Computed values

[DFT-r2SCAN] TiPdGe (space group Pnma): permittivity at 633 nm (ε1) = 0.56, permittivity at 633 nm (ε2) = 25
[DFT-r2SCAN] La2Pt3AuZn4 (space group P-4m2): permittivity at 633 nm (ε1) = -7.2, permittivity at 633 nm (ε2) = 12